AuPdSn2 (space group P-3m1), (11-20) surface, 4.2 Å film by r2SCAN+SOC (remark: doubtful: it includes the strain energy of another functional's geometry) → surface formation energy 0.72 J m⁻²
YAlInN3 (space group P3m1), (11-20) surface, 6.5 Å film by PET-OMAD-S (machine-learned potential) → surface formation energy 1.63 J m⁻²